Calculated properties

Q: What does LAK on r²SCAN geometries give for an In atom (bonded to 4 O and 1 H; to 5 O without the defect; 1.96 Å from the defect) at interstitial H (charge -1; as H on metal; nearest metals Zn at 1.6 Å, In at 2.0 Å, Zn at 2.5 Å, Zn at 2.5 Å and Ga at 3.0 Å) in am-InGaZnO4 (remark: such values missed their lab check, which had only other elements; a learned potential made the glass; usually not the lowest form at this charge)?
A: The ¹¹⁵In quadrupole coupling C_Q (eQV_zz/h) is 259 MHz.